γ′-Cu3Al, top surface (111), transport within that plane at right angles to [10-1], monocrystalline, completely diffuse boundary scattering, cell chosen with a < b by r²SCAN + a Boltzmann size-effect model (remark: not checked against measurements; its bulk resistivity comes from a calculation that missed its lab check) -> 295 K resistivity of a square nanowire, 5 nm × 5 nm cross-section 23.3 micro-ohm cm, 295 K resistivity of a square nanowire, 10 nm × 10 nm cross-section 14.2 micro-ohm cm, 295 K resistivity of a square nanowire, 20 nm × 20 nm cross-section 9.45 micro-ohm cm
bixbyite indium oxide, Ga incorporated on the In sublattice (Ga_In), Wyckoff 8a site, 6-fold coordinated by O, mean neighbour distance 2.18 Å by r²SCAN with HSE06 band edges (remark: a further charge may be stable) -> only thermodynamically stable charge state 0.00 e
reaction 3 Al3Ti(s) + AlH3(N(CH3)3)(g) → AlN(s) + 3 TiC(s) + 9 Al(s) + 6 H2(g) by r²SCAN+rVV10//rev-vdW-DF2 (remark: this method missed its lab check, putting depositions too far uphill) -> ΔE_el for the reaction -2.65 eV, Gibbs free energy change at 200 °C for gaseous reactants and products each at 1 bar -6.51 eV, Gibbs free energy change at 300 °C for gaseous reactants and products each at 1 bar -7.09 eV, Gibbs free energy change at 400 °C for gaseous reactants and products each at 1 bar -7.68 eV
wurtzite aluminum nitride, N on the Al site (N_Al), charge -1, spin 1/2, about Cs symmetry, nucleus: Al with 4 N at 1.87 to 2.06 Å, 3.12 Å from the atom with the most spin, mean of 2 alike by HSE06 (remark: the isotropic part lacks core polarization) -> a_iso(²⁷Al) 27.2 MHz, axial part b of the aluminum-27 hyperfine interaction (A∥ = A_iso + 2b) 2.57 MHz
gas-phase reaction GaMe2(OiPr) + HF → GaMeF(OiPr) + CH4 by r²SCAN-D4//PBE0-D3(BJ) (remark: not checked against measurements; the barrier from the reactants' complex may be much higher) -> enthalpy of activation at 298 K (one step, relative to separated reactants) 12.5 kJ/mol
the aqueous equilibrium [In(C3H4N2)(H2O)5]³⁺ + C3H4N2 ⇌ [In(C3H4N2)2(H2O)4]³⁺ + H2O, ligand, in any protonation state: pyrazole by ωB97M-V/SMD//B3LYP-D4 with no outer waters (remark: this method missed its lab check; the method's mean absolute error on like measurements is 8.1 log units; a structure keeps a stray imaginary mode) -> log10 of the stability constant at 25 °C 3.1, Δ_rG° at 25 °C -17.4 kJ/mol
short-circuited Ir(110)/Hf0.5Zr0.5O2(001)/Ir(110) capacitor with a polar Pca2_1 film, 8 cation planes thick, ordered alloy, fcc Ir strained to fit the film, abrupt single-domain model, polarization counted from cubic fluorite, polarized from bottom to top, with one O vacancy in the outermost layer at the top interface, one per 79 Å², neutral cell by RPBE on r²SCAN+rVV10 geometries (remark: not checked against measurements; includes a change in the film far from the defect) -> vacancy formation energy E_f (O2 reference at 0 K, no correction) 2.91 eV
(In, Cl) co-doped rutile TiO2 with 2 In replacing Ti and 2 Cl replacing O in 8 formula units, lowest arrangement found, stress-free, space group Imma by r²SCAN+rVV10 (remark: not checked against measurements) -> Cl character of the VBM 0.48, O character of the VBM 0.48, relative contribution of Ti orbitals to the CB edge 0.73, relative contribution of In orbitals to the CB edge 0.19, relative contribution of O orbitals to the CB edge 0.08
aqueous cleavage of the Si-N bond of SiH-NH at a corner of the cage Si4(NH)6, whose other corners bear H (a cluster model of silicon nitride) by water, associative pathway in pure water, 3 extra explicit H2O by PBE0-D3(BJ)/SMD//B3LYP-D4 (remark: this method missed its lab check; ωB97M-V's Si-N barriers are far below those from measured etch rates) -> ΔG‡ at 25 °C (maximum rise in G from the reactants or any prior minimum) 76.1 kJ/mol, log10 of the Eyring rate constant per bond (s⁻¹) in pure water at 25 °C -0.5
zinc-blende gallium phosphide in F-43m, #216, C incorporated on the Ga sublattice (C_Ga), charge state -1, off-center C, free-carrier scattering neglected, defect concentration 1×10²⁰ cm⁻³ by r²SCAN + T-matrix and Boltzmann transport (remark: this method missed its lab check on dopants that give free carriers; the defect's scattering is probably a little low) -> 300 K lattice thermal conductivity with phonon MFPs boundary-limited to 20 nm 5.89 W/mK, 300 K lattice thermal conductivity with phonon MFPs boundary-limited to 100 nm 12.1 W/mK, 300 K lattice thermal conductivity with phonon MFPs boundary-limited to 1000 nm 23.4 W/mK
SrPtGe3 in I4mm, #107, r2SCAN-relaxed structure by LAK -> ρ₀λ product along a (constant mean free path approximation) 16.3 ×10⁻¹⁶ Ω m², resistivity–mean free path product for transport along c, constant-λ approximation 20.1 ×10⁻¹⁶ Ω m², ρλ (constant λ, from direction-averaged σ) 17.4 ×10⁻¹⁶ Ω m²
Hf(HI)(NH)I adsorbed on HfN(100) exposing both Hf and N atoms by rev-vdW-DF2 (remark: the program warned about an electronic state; some starts fell apart, so it may be short-lived) -> net Bader charge of the adsorbate -0.62 e, adsorbate-induced work function change, one adsorbate per 1.03 nm² 1.01 eV, highest harmonic vibrational frequency of the adsorbate 3428 1/cm
indium and niobium co-doped ZrO2, monoclinic P21/c polymorph, 6.25% and 6.25% of cation sites respectively, zero pressure, one Zr28In2Nb2O64 SQS by r²SCAN+rVV10 -> effective number of nearest neighbors of O 3.4, mean bond length of oxygen atoms 2.136 Å
wurtzite BeO in P63mc, Cl on O's site, charge +1, no free-carrier scattering, 1e20 defects/cm³, averaged over directions by HSE06 (partly with r²SCAN force constants) + T-matrix and Boltzmann transport (remark: the same calculation in r2SCAN missed its lab check on dopants that give free carriers; the defect's scattering is probably a little low) -> phonon thermal conductivity at 200 K 322 W/mK, phonon thermal conductivity at 400 K 159 W/mK, phonon thermal conductivity at 600 K 110 W/mK
non-crystalline In–Ga–Zn oxide with [In]:[Ga]:[Zn] = 10:1:1, O atom (neighbours Zn at 2.04 Å (which has 5 O), In at 2.08 Å (5 O), In at 2.09 Å (6 O)), defect-free melt-quenched model 3, after rearrangement to a lower-energy configuration, 1 eV broadening, energies calibrated against the measured peak of ZnO by LAK with a full core hole on r²SCAN geometries (remark: not checked against measurements; a learned potential made the glass) -> O K-edge XANES peak height (absolute cross section, peak 1 of 2) 0.62 Mb, oxygen K-edge photoabsorption cross section at peak 2 of 2 0.77 Mb
cubic scandium oxide in Ia-3, #206, P incorporated on the O sublattice (P_O), chemical potentials referenced to the elemental phases by r²SCAN with HSE06 band edges (remark: not checked against measurements) -> defect formation energy at mid-gap 7.52 eV, most stable charge state with the Fermi level at midgap 1 e
gaseous GeH3Cl, name: chlorogermane by ωB97M-V//ωB97X-D3(BJ) -> IP_vert 11.29 eV
amorphous MoO3 with 4.1 OH/nm² (model of the native oxide on Mo), reaction O-H* + RuO4 → O* and (RuO4·H)*, 1.46 nm² slab cell, gas phase at 10 Pa by transition-state theory on HSE06-D3(BJ)//r²SCAN+rVV10 (remark: r2SCAN+rVV10 missed its lab check on sticking probabilities; a lower path may exist; one patch of a glass that a learned potential made; with estimated vibrations) -> log10 of the rate constant from the adsorbed state in s⁻¹ at 250 °C 2.7
amorphous WO3 with 4.1 OH/nm² (model of the native oxide on W), reaction O-H* + Hf(NMe2)4 → O-Hf(NMe2)3* + HNMe2 (with further changes of bonds; Hf(NMe2)4 = tetrakis(dimethylamido)hafnium), supercell area of 1.46 nm² by rev-vdW-DF2//r²SCAN+rVV10 (remark: not checked against measurements; includes a surface proton's move; one patch of a glass that a learned potential made; other bonds change too) -> reaction energy between isolated reactants and isolated products -3.07 eV
corundum (alumina), Ga incorporated on the Al sublattice (Ga_Al), charge +1, spin 1/2, about C1 symmetry, nucleus: O with 4 Al at 1.89 to 2.08 Å, 2.4 Å from the atom with the most spin by PBEsol on HSE06 geometries -> ¹⁷O Fermi contact term -18.6 MHz, ¹⁷O dipolar hyperfine coupling T (A∥ = a_iso + 2T) -41.6 MHz, ¹⁷O C_Q -2.66 MHz, site spin magnetisation (Voronoi-cell integration) 0.260 electrons
YNiC2 in Amm2, #38, r2SCAN-optimized geometry with lattice parameters a < b < c by HSE06 (remark: the lattice has imaginary phonons at 295 K in one or more functionals) -> ρ₀λ product along a (constant mean free path approximation) 10.0 ×10⁻¹⁶ Ω m², b-axis ρ₀λ figure of merit in the constant-mean-free-path approximation 34.8 ×10⁻¹⁶ Ω m², resistivity–mean free path product for transport along c, constant-λ approximation 104 ×10⁻¹⁶ Ω m², ρλ (constant λ, from direction-averaged σ) 21.7 ×10⁻¹⁶ Ω m²
Ta-substituted beta-Ga2O3 (C2/m, Ga-site fraction 2.5%, dopant concentration 9.5×10²⁰ cm⁻³), ordered array of neutral impurities, 6 nearest-neighbor O, pure host's r2SCAN lattice, spin-orbit coupling neglected by TASK on r²SCAN geometries (remark: not checked against measurements) -> ratio of doped to pristine band group velocity at the Fermi level, with supercell folding corrected for 0.95, unfolded spectral weight at the Fermi wave vector k_F 89 %, Ta-derived fraction of the band at the Fermi level E_F 5.7 %, band weight on replaced host atom (undoped, at FS) 1.3 %
amorphous HfO2 film surface with an areal OH density of 6.7/nm², (ethylcyclopentadienyl)(pyrrolyl)ruthenium adsorbed, supercell area of 1.19 nm² by transition-state theory on ωB97M-V//r²SCAN+rVV10 (remark: not checked against measurements; one patch of a glass that a learned potential made) -> Arrhenius parameter E_a of molecular desorption at 250 °C 1.91 eV, 150 °C rate constant for desorption as the intact molecule, as log10(k/s⁻¹) -4.2, 250 °C rate constant for desorption as the intact molecule, as log10(k/s⁻¹) 0.2, 350 °C rate constant for desorption as the intact molecule, as log10(k/s⁻¹) 3.2, 450 °C rate constant for desorption as the intact molecule, as log10(k/s⁻¹) 5.3
perovskite-phase SrTiO3 with Mg occupying 1 of the Sr sites in 4 formula units, stress-free, space group Pm, pseudocubic axes a ≤ b ≤ c by PBEsol on r²SCAN+rVV10 geometries (remark: not checked against measurements) -> mean Ti Born charge Z* parallel to a 6.69 e, average Born effective charge of Ti along the b axis 6.42 e, mean Ti Born charge Z* parallel to the c axis 5.15 e, mean O Born charge Z* parallel to a -3.03 e, average Born effective charge of O along the b axis -2.95 e, mean O Born charge Z* parallel to the c axis -2.57 e
a Ge dangling bond (backed by two Si and one Ge) with added H near the interface of SiO2 on relaxed Si0.75Ge0.25(001), 0.9 Å into the Si0.75Ge0.25 from interface 1 by HISS (remark: one site in one model; shallow levels aren't counted; a lower structure may be missing) -> q (E_VBM ≤ E_F ≤ E_CBM, Si0.75Ge0.25) 0.00 e
CdPd3O4 in Pm-3n, r2SCAN structure by GGA-PBEsol (remark: it has a gap, or nearly one, in some functional, so may be no metal) -> specific Sharvin conductance, (001) plane 0.0921 ×10¹⁵ S/m², specific Sharvin conductance, (110) plane 0.0949 ×10¹⁵ S/m², specific Sharvin conductance, (111) plane 0.0961 ×10¹⁵ S/m²
gas-phase dissociative electron attachment e⁻ + InMe3(C2H4) → InMe2(C2H4) + CH3⁻ by PBE0-D3(BJ)//ωB97X-D3(BJ) (remark: not checked against measurements) -> thermochemical onset at 0 K 2.56 eV
H/Ge(110) (H-capped everywhere but the reacting site), band of the Ge-H stretch of GeH bonded to three Ge (3 modes per cell) at the reacting site after the step Si2H6(g) → Si2H5* + H* (at two bonded surface atoms (bare Ge and bare Ge)), simulation cell of 1.4 nm² by GGA-PBEsol (remark: the product may have lower forms) -> average bond length for the stretching mode 1.553 Å
clean Ge(001)-2x1, reaction PH3(g) → PH2* + H* (dissociative adsorption; PH2 goes to the Ga atom and H to the Ge atom) at the two atoms of one dimer (bare Ge and bare Ga), surface supercell of 2.56 nm² by r²SCAN+rVV10 -> product-state bond length of the newly formed P–Ga bond 2.34 Å, product-state bond length of the newly formed H–Ge bond 1.54 Å
iridium (Ir) in Fm-3m, #225, interstitial O atom (O_i) by PBEsol + defect scattering theory -> residual resistivity increase per at.% of defects, dilute limit 4.24 μΩ cm per at.%
zinc-blende indium phosphide, Sb incorporated on the P sublattice (Sb_P), charge state 0, 1×10²⁰ defects per cm³ by HSE06 (partly with r²SCAN force constants) + T-matrix and Boltzmann transport (remark: the same calculation in r2SCAN missed its lab check) -> ⟨τ_ph-def⁻¹⟩ at 0.5 THz (mass difference only) 0.030 ns⁻¹, ⟨τ_ph-def⁻¹⟩ at 1 THz (mass difference only) 0.73 ns⁻¹, ⟨τ_ph-def⁻¹⟩ at 1.5 THz (mass difference only) 10 ns⁻¹, ⟨τ_ph-def⁻¹⟩ at 2 THz (mass difference only) 20 ns⁻¹, ⟨τ_ph-def⁻¹⟩ at 3 THz (mass difference only) 7.8 ns⁻¹
non-crystalline In–Ga–Zn oxide with [In]:[Ga]:[Zn] = 4:2:3, O atom (bonded to 2 In and 2 Ga; 3.70 Å from the defect) at an O vacancy holding one H (charge +1; as H on metal; the missing O was bonded to 3 In and 1 Zn; nearest metals In at 2.1 Å, In at 2.3 Å, Zn at 2.3 Å, In at 2.4 Å and Zn at 3.2 Å) by r²SCAN (remark: not checked against measurements; a learned potential made the glass; without the cell's charged background, about 0.2 eV higher per unit of positive charge; with the core hole its sign may differ) -> initial-state ΔBE(O 1s) vs. the O mean in the defect-free film 0.95 eV, initial-state O 1s core-level binding energy shift relative to the same atom in the defect-free structure 0.13 eV